Computed values

diamond cubic silicon (Fd-3m, no. 227), Al_{i}, charge +2, spin 1/2, about Td symmetry, nucleus: Si with 4 Si at 2.36 to 2.43 Å and 1 Al at 2.48 Å, 2.48 Å from the atom with the most spin, mean of 4 alike / hybrid DFT (HSE06) (remark: the isotropic part lacks core polarization) / ²⁹Si isotropic hf coupling (A_xx + A_yy + A_zz)/3 -57.5 MHz / axial component b of the ²⁹Si hyperfine tensor (A∥ = a + 2b) 0.73 MHz
beta-silicon nitride, Pt_{i}, charge -1, spin 1/2, about C3h symmetry, nucleus: Si with 4 N at 1.76 to 1.78 Å, 2.58 Å from the atom with the most spin, mean of 3 alike / PBEsol on HSE06 geometries (remark: this charge is never the stable one; the isotropic part lacks core polarization) / ²⁹Si isotropic hf coupling (A_xx + A_yy + A_zz)/3 3.69 MHz / axial component b of the ²⁹Si hyperfine tensor (A∥ = a + 2b) -2.35 MHz
4H-silicon carbide (P6_3mc, no. 186), (Ti_{Si} + Vac_{Si}) complex, 4H polytype, charge -2, spin 1, on the hexagonal site of Si and the quasi-cubic site of Si, about Cs symmetry, nucleus: Si with 4 C at 1.83 to 1.91 Å, 1.83 Å from the atom with the most spin, mean of 2 alike, the 2nd highest in isotropic coupling's size of 3 such / hybrid DFT (HSE06) (remark: the isotropic part lacks core polarization) / ²⁹Si isotropic hf coupling (A_xx + A_yy + A_zz)/3 12.9 MHz / axial component b of the ²⁹Si hyperfine tensor (A∥ = a + 2b) -0.43 MHz
alpha-quartz SiO2 (P3221), interstitial O next to interstitial O, charge 0, spin 1, about C1 symmetry, nucleus: Si with 4 O at 1.60 to 1.62 Å, 2.82 Å from the atom with the most spin / hybrid DFT (HSE06) (remark: the isotropic part lacks core polarization) / ²⁹Si isotropic hf coupling (A_xx + A_yy + A_zz)/3 -0.52 MHz / axial component b of the ²⁹Si hyperfine tensor (A∥ = a + 2b) -0.49 MHz
zincblende SiGe, (B_{Ge} + H_{i}) complex, an ordered alloy, charge -1, spin 1/2, about C3v symmetry, nucleus: Si with 1 H at 1.75 Å and 3 Ge at 2.37 Å, with the most spin / r2SCAN on HSE06 geometries (remark: this charge is never the stable one; probably depends on the cell's size; the isotropic part lacks core polarization) / ²⁹Si isotropic hf coupling (A_xx + A_yy + A_zz)/3 -173 MHz / axial component b of the ²⁹Si hyperfine tensor (A∥ = a + 2b) -30.0 MHz
orthorhombic disilicon dinitride oxide (Cmc2_1, no. 36), (B_{Si} + Vac_{N}) complex, charge -1, spin 1/2, about C1 symmetry, nucleus: Si with 1 O at 1.65 Å, 2 N at 1.74 to 1.77 Å and 1 Si at 2.48 Å, 3.43 Å from the atom with the most spin / PBEsol on HSE06 geometries (remark: this charge is never the stable one; the isotropic part lacks core polarization) / ²⁹Si isotropic hf coupling (A_xx + A_yy + A_zz)/3 -454 MHz / axial component b of the ²⁹Si hyperfine tensor (A∥ = a + 2b) -17.7 MHz